DFT results

| Compound | Symmetry | Method | Result |
|---|---|---|---|
| La2Rh5Ga2Sn | P4/mbm | r2SCAN meta-GGA | optical absorption per unit volume of a small spherical particle in water between 400 and 700 nm 15 μm²/μm³; optical absorption per unit volume of a small spherical particle in water between 700 and 1350 nm 5.5 μm²/μm³ |
| Rb4KTl3Br8 | R-3m | r2SCAN+rVV10 | Tl 6p PDOS per atom integrated over occupied states 0.8; Br 4p PDOS per atom integrated over occupied states 5.6; mean energy of the filled bromine 4p states measured from the valence band edge -1.19 eV |
| YCrPaO6 | P312 | r2SCAN shifted to the HSE06 gap | computed onset energy in excess of the band gap Eg 0.00 eV; photon energy at which the direct absorption coefficient reaches 10 μm⁻¹ 2.09 eV; α_direct at λ = 589 nm 17 per μm; theoretical maximum power conversion efficiency of a 0.5 μm thick solar cell from direct absorption 20.0 % |
| C8H12BiCu2I5N4 | P-1 | r2SCAN+rVV10 | density ρ 3.55 g/cm^3 |
| Ir2NiSc3 | Cmmm | r2SCAN meta-GGA | ε2^inter(3 eV) 7.7; ε2^inter(5 eV) 14 |
| Mo2YRbO8 | P-3m1 | r2SCAN meta-GGA | computed bandgap 4.48 eV |
| Sr3Rh4Zn2 | C2/m | r2SCAN meta-GGA | Sr 4d projected DOS at the Fermi level (states/eV per Sr atom) 0.18; Rh 4d projected DOS at the Fermi level (states/eV per Rh atom) 1.02; Zn 3d projected DOS at the Fermi level (states/eV per Zn atom) 0.017 |
| Tb4N2Te3 | Pnna | r2SCAN+rVV10 | mean net atomic charge of Tb from Bader analysis 1.86 e; mean net atomic charge of N from Bader analysis -1.78 e; mean net atomic charge of Te from Bader analysis -1.29 e |
| Cu5Na2Si4O14 | P-1 | r2SCAN+U | Cu 3d PDOS per atom integrated over occupied states 9.2; mean energy of the filled copper 3d states measured from the valence band edge -3.26 eV; Si 3p PDOS per atom integrated over occupied states 0.9; mean energy of the filled silicon 3p states measured from the valence band edge -4.49 eV; O 2p PDOS per atom integrated over occupied states 5.2; mean energy of the filled oxygen 2p states measured from the valence band edge -2.95 eV |
| Nb4FeC2S4 | P2/m | r2SCAN meta-GGA | density ρ 5.84 g/cm^3 |
| Ba2Lu2O5 | Ima2 | r2SCAN meta-GGA | Ba 5p PDOS per atom integrated over occupied states 5.9; mean energy of the filled barium 5p states measured from the valence band edge -11.27 eV; Lu 5d PDOS per atom integrated over occupied states 1.4; mean energy of the filled lutetium 5d states measured from the valence band edge -2.56 eV; Lu 4f PDOS per atom integrated over occupied states 14; mean energy of the filled lutetium 4f states measured from the valence band edge -2.13 eV |
| Ru3Ta | Imm2 | r2SCAN meta-GGA | N(EF) 0.60 per eV per atom |
| Bi2Se2S | R-3m | r2SCAN+rVV10 shifted to the HSE06 gap | computed onset energy in excess of the band gap Eg 0.46 eV; photon energy at which the direct absorption coefficient reaches 10 μm⁻¹ 2.04 eV; α_direct at λ = 589 nm 13 per μm; theoretical maximum power conversion efficiency of a 0.5 μm thick solar cell from direct absorption 19.6 % |
| GaAg6Mg2 | P4_2/mnm | r2SCAN meta-GGA | principal EFG component Vzz at the Mg site 0.22 ×10²¹ V/m²; EFG asymmetry (Mg) 0.14; absolute value of the nuclear quadrupole coupling constant of magnesium 1.06 MHz; highest ν_NQR(Mg) 0.316 MHz; principal EFG component Vzz at the Ga site -3.33 ×10²¹ V/m²; EFG asymmetry (Ga) 0.15 |
| GaSc2P | Cmcm | r2SCAN meta-GGA | P 3p PDOS per atom integrated over occupied states 4.1; occupied P 3p band centre relative to EF -2.93 eV |
| RhAg2NaF6 | R-3 | r2SCAN meta-GGA | shortest Rh–F bond length 1.98 Å; shortest Na–F bond length 2.24 Å; shortest Ag–F bond length 2.36 Å |